Simulation summary

Compound  Symmetry  Case  Method  Remark  Result
interfacial fluorine interstitial in coincidence-matched CoSi₂(111)/Ti(0001) with the CoSi₂ slab terminated by Si  -  A = 0.86 nm² per solute, coincidence lattice of 7:12 surface meshes, azimuthal rotation 10.9°, Ti strained by -2.2% and -2.2%  r2SCAN meta-GGA  not checked against measurements; an idealized interface, with no sites tried inside the Ti; the partner has distorted; the fracture surfaces are metastable; the host has moments that may be an artifact; the interface was relaxed in a higher electronic state; the conductor would break within itself first  free-surface segregation energy from an interstitial site in bulk CoSi2 (negative if bound) (solute on the Ti fracture surface) -6.18 eV
amorphous ternary oxide containing indium and zinc in a mole ratio of 1 to 3  -  Zn atom (bonded to 4 O; 2.52 Å from the defect) at an O vacancy holding one H (charge +1; as H on metal; the missing O was bonded to 4 Zn; nearest metals Zn at 1.7 Å, Zn at 2.0 Å, Zn at 2.4 Å, Zn at 2.6 Å and Zn at 3.4 Å)  r2SCAN meta-GGA  such values missed their lab check; a learned potential made the glass; includes a lasting rearrangement of the glass  nuclear quadrupole coupling constant C_Q of ⁶⁷Zn 25.0 MHz; quadrupolar asymmetry parameter η_Q 0.48
bare C54-TiSi2(001)  -  C atom (bonded to 3 H and Si; one of 3 alike) of intact adsorbed SiMe3Cl, coverage 0.64 per nm²  PBEsol ΔSCF on r²SCAN+rVV10 geometries  not checked against measurements; the thin slab distorts; the surface is metastable, as it has a lower form; at best metastable, as a reacted form is lower; a charge-transfer final state, so the main line may lie higher  C 1s XPS chemical shift vs. C bonded to 3 H and Si in TMCS vapor with the work function of the adsorbate-free surface added -0.48 eV
bare W(110) slab  -  reaction HfCl4 → HfCl3* + Cl* at a full inhibitor layer of iodoethane (bound by EtI → C2H4* + I* + ½ H2; 2.7 per nm²), less one molecule per cell,, supercell area of 1.48 nm²  rev-vdW-DF2//r²SCAN+rVV10  not checked against measurements; a lower path may exist; from a constrained structure, not a true saddle; the inhibitors move aside, over an unknown barrier; the reference layer relaxed to a lower form; the top may be a constrained point on the way into the layer  E_TS − E(separated reactants) -0.49 eV; transition-state destabilization by the inhibitor (positive if raised), inhibited minus uninhibited surface at their respective best sites 2.13 eV
β-Ga2O3  C2/m  As on O's site, on the O site with 3 Ga neighbours at a mean 1.87 Å, net spin 1 μB at charge +2 and 0 μB at charge +1, in a metastable form at charge +2  DD-r²SCAN  one charge is never the lowest (negative U)  generalised configuration coordinate offset ΔQ between the +2 and +1 charge states 2.92 amu^½ Å; maximum displacement of any atom between the q = +2 and q = +1 geometries 0.16 angstrom
the reaction tmm* + O* → CH2C(CH)CH2* + OH* on Ru(0001)  -  tmm: trimethylenemethane  rev-vdW-DF2  this method missed its lab check  E_TS − E_IS, with the reactants adsorbed separately as the initial state 1.88 eV
a free-standing (100) film of 8 cation layers cut from θ (C2/m) Al2O3  -  indexed on a 11.8 × 2.9 × 5.6 Å cell, bare  r²SCAN+rVV10  not checked against measurements  surface energy (mean of both faces) 1.00 J m-2; energy relative to the bulk α (corundum, R-3c) phase 203.6 meV per cation; energy of the crystal that it was cut from relative to the bulk α (corundum, R-3c) phase 76.9 meV per cation; absolute vacuum-level difference between the two surfaces 0.00 eV
Si-I  -  substitutional iodine atom, q = +1, without phonon-carrier scattering  r²SCAN + T-matrix and Boltzmann transport  this method missed its lab check on dopants that give free carriers; rough, as its electronic state depends on the k-points  κ_L at 300 K with 1 × 10¹⁷ defects/cm³ 163 W/mK; k_L (300 K, defect conc. 1e18 cm⁻³) 154 W/mK; lattice thermal conductivity (LTC) with 1 × 10^19 defects/cm^3 at T = 300 K 119 W/mK; lattice thermal conductivity at 300 K for a defect concentration of 1 × 10²⁰ cm⁻³ 55.8 W/mK
(0001)-oriented β-phase Si₃N₄ with surface densities of 6.0 F/nm² and 6.0 NH/nm², onto which 2.7 HF/nm² have then adsorbed  -  cell area 1.50 nm²  r²SCAN+rVV10  a rebuilt layer, which a real surface needn't reach; from a provisional projection  F-Si ICOHP (avg.), added F attached to 1 Si -8.46 eV; mean fluorine–silicon bond order (ICOBI) for added fluorine bound to 1 Si 0.62
amorphous InGaZnO4  -  H atom (neighbours Ga at 1.65 Å (which has 3 O), Zn at 1.72 Å (3 O); nearest O at 2.75 and 2.85 Å) at an O vacancy holding one H (charge 0; as H on metal; the missing O was bonded to 1 Ga and 2 Zn; nearest metals Ga at 1.7 Å, Zn at 2.1 Å, In at 2.6 Å, Zn at 3.0 Å and Zn at 3.4 Å)  LAK on r²SCAN geometries  a learned potential made the glass; this form is never the stable one in HSE06  s-channel spin population in the atom's projector augmented-wave sphere 0.008 electrons
Ge(001)-(2×1):H  -  reaction H* + H* → H2(g) (recombinative desorption) at the two atoms of one dimer (Ge-H and Si-H), surface supercell of 2.56 nm²  HSE06-D3(BJ)//r²SCAN+rVV10 with a ωB97M-V cluster correction  r2SCAN+rVV10 missed its lab check on barriers; a higher saddle may lie on the way; other bonds change too; the surface rearranged as it relaxed  barrier height 2.45 eV; activation energy of the reverse reaction starting from the adsorbed products 0.67 eV
gaseous MnH(CO)4  -  name: tetracarbonylhydridomanganese  ωB97X-D3(BJ)  -  maximum bond angle θ(C-Mn-H) 176 deg
dissociative electron attachment to gas-phase SO₂Cl₂ yielding O⁻ and SOCl₂  -  -  r²SCAN-D4//ωB97X-D3(BJ)  not checked against measurements  thermochemical threshold at 0 K 2.60 eV
amorphous phase of In-Ga-Zn-O with 1:3:2 cation stoichiometry  -  Ga atom (with a share of the trapped electrons; neighbours O at 1.85, 1.89 and 1.99 Å; nearest metal Ga at 2.53 Å; 1.61 Å from the defect) at an O vacancy (charge 0; the missing O was bonded to 3 Ga; nearest metals Ga at 1.4 Å, Ga at 1.6 Å, Ga at 3.3 Å, Zn at 3.3 Å and Zn at 3.3 Å)  r2SCAN meta-GGA  a learned potential made the glass  change in atomic-sphere s occupancy Δn_s (same atom, with the defect minus without) 0.07
the gas-phase reaction MoOCl4 + SiF(OSiH3)3 → Mo(OSi(OSiH3)3)Cl4F  -  second reactant: a molecular model of a fluoride; surface modeled: silica  r²SCAN-D4//ωB97X-D3(BJ)  not checked against measurements  activation enthalpy at 298 K relative to the separated reactants on the singlet surface 103.7 kJ/mol
non-crystalline HfO₂ with 6.7 surface OH groups per square nanometer  -  butylamine adsorbed, supercell area of 1.19 nm²  optB88-vdW//r²SCAN+rVV10  not checked against measurements; one patch of a glass that a learned potential made  molecular adsorption energy (negative if bound) -1.52 eV
manganese replacing aluminum at a Σ5 (310)[001] symmetrical tilt boundary in CsCl-structured NiAl  -  number of solute atoms per unit GB area = 3.86 nm⁻²  DFT (PBEsol)  -  manganese solute magnetic moment 3.63 μB
acetic acid adsorbed on fluorinated bixbyite Y2O3(111), with 3.1 bridging F per nm²  -  coverage 0.52 per nm², reacted: split into C2H3O2 (on Y) and H (on O), 1 O-H bond opened  rev-vdW-DF2//r²SCAN+rVV10  not checked against measurements; other products may be lower  reactive adsorption energy from the gas (negative if exothermic) -2.43 eV
conversion of In(OH)₂(OInF₂(H₂O))(H₂O) into InF₂Cl(H₂O) and In(OH)₃(H₂O) by reaction with HCl in water  -  pure water as a continuum only, non-dissociated solutes at 1 mol/L  ωB97M-V/C-PCM//B3LYP-D4  checked against only a few measurements  Δ_rG(25 °C) -34.2 kJ/mol
interstitial Li in amorphous GeO₂  -  charge q = +1, E_F − E_VBM = E_g/2, mean of the per-cell minimum-energy sites  r2SCAN meta-GGA  not checked against measurements; a learned potential made the glass  E_sol vs. bulk Li -3.47 eV; E_sol (ref. free Li atom) -5.04 eV
electron-induced loss of a singly charged oxygen cation from gas-phase CF₃CO leaving neutral CF₃C and 2 free electrons  -  parent molecule: trifluoroacetyl radical  CCSD(T)//ωB97X-D3(BJ)  not checked against measurements  thermochemical threshold at 0 K 21.47 eV
gaseous Ta(O)H(OiPr)2⁺  -  doublet, rearranged, cation of: hydridodiisopropoxooxotantalum  ωB97X-D3(BJ)  -  Hirshfeld partial charge on tantalum 0.95 e; unpaired spin population on tantalum from Hirshfeld analysis 0.98
an isolated pair of neutral H and He atoms  -  lowest electronic state found, spin-unrestricted  scalar-relativistic r²SCAN  -  net number of unpaired spins at a separation of 1.2 Å 1; net number of unpaired spins at a separation of 1.3 Å 1; net number of unpaired spins at a separation of 1.4 Å 1; net number of unpaired spins at a separation of 1.5 Å 1; net number of unpaired spins at a separation of 1.6 Å 1; net number of unpaired spins at a separation of 1.8 Å 1
1L-SnS (SnS-type)  -  -2% uniaxial armchair strain, no in-plane Poisson relaxation, optimization started from the polar phase  DFT-LDA  not checked against measurements; it has no polar well  VBM relative to the vacuum level above -4.585 eV; conduction band minimum relative to the top vacuum level -3.522 eV
elementary step CH₃CHCHC* + * → CH₃CCHC* + H* on Co(0001)  -  -  rev-vdW-DF2  not checked against measurements  reaction energy with each species adsorbed separately -0.06 eV
niobium film strained to the in-plane lattice constant of bare, titanium-terminated TiN(111)  -  -  RPBE  the same calculation in r2SCAN+rVV10 missed its lab check on wetting; the slab's magnetism may be an artefact  energy change per atom on transferring metal from its unstrained bulk to monolayer 1 (negative when it wets) 0.14 eV; incremental formation energy per atom of layer 2 vs. unstrained bulk metal 0.05 eV; incremental formation energy per atom of layer 3 vs. unstrained bulk metal 0.08 eV; Δγ for the first monolayer, bulk-metal reference 0.29 J m-2; E_b per atom at 1 ML vs. free atoms (positive = bound) 6.25 eV
isolated neutral Li–Ca atom pair  -  lowest-lying electronic state obtained  scalar-relativistic r²SCAN  -  energy of the next electron configuration found above the lowest at 1 Å separation 0.03 eV; energy of the next electron configuration found above the lowest at 1.1 Å separation 0.04 eV; energy of the next electron configuration found above the lowest at 1.2 Å separation 0.10 eV; energy of the next electron configuration found above the lowest at 1.3 Å separation 0.13 eV; energy of the next electron configuration found above the lowest at 1.4 Å separation 0.13 eV; energy of the next electron configuration found above the lowest at 1.5 Å separation 0.11 eV
amorphous In-Ga-Zn oxide (In:Ga:Zn = 4:2:3)  -  O atom (bonded to 2 In, 1 Ga and 1 Zn at 1.95 to 2.34 Å), defect-free, quenched sample 6  HSE06 on r²SCAN geometries  such values missed their lab check; a learned potential made the glass  ¹⁷O C_Q 2.36 MHz
amorphous In-Ga-Zn oxide (In:Ga:Zn = 1:1:2)  -  In atom (bonded to 6 O; 3.86 Å from the defect) at an O vacancy (charge 0; the missing O was bonded to 2 Ga and 1 Zn; nearest metals Ga at 1.6 Å, Ga at 1.6 Å, Zn at 2.4 Å, Zn at 3.2 Å and Zn at 3.6 Å)  r2SCAN meta-GGA  not checked against measurements; a learned potential made the glass; with the core hole its sign may differ  initial-state In 1s core-level binding energy shift relative to the In average in the defect-free film 0.04 eV; ΔE_B(In 1s, initial state) with respect to the same site in the defect-free cell 0.20 eV
m-Hf₀.₅Zr₀.₅O₂ (001) slab in vacuum (P21/c, 8 cation layers)  -  alternating Hf/Zr layers, coverage of 2 H₂O per 27 Å² surface cell on each side  HSE06 on r²SCAN+rVV10 geometries  not checked against measurements; sensitive to the arrangement of H; the k-mesh can miss a band edge  χ (from bulk CBM, face with higher E_vac) 1.77 eV; electron affinity χ of the lower-E_vac face, referenced to the bulk conduction band minimum 1.46 eV
dissociation of adsorbed Cp into adsorbed cyclo[CCHCHCHCH] and an adsorbed H atom on the Al-terminated Al₃Ta(110) surface  -  -  rev-vdW-DF2  this method missed its lab check  activation energy from the adsorbed reactant 1.55 eV
amorphous SiO2 with 4.1 OH per nm²  -  reaction O-[C3H9Si]* + HfCl4 → O-HfCl3* + [C3H9Si]Cl at a full inhibitor layer of (dimethylamino)trimethylsilane (bound by SiMe3(NMe2) + H* → SiC3H9* + C2H7N; 2.8 per nm²), 1.45 nm² cell, gas at 10 Pa  transition-state theory on HSE06-D3(BJ)//r²SCAN+rVV10  not checked against measurements; one patch of a glass that a learned potential made; the slab has a lower form; with estimated vibrations  log10 of the forward rate constant from the adsorbed state (s⁻¹) at 250 °C -2.7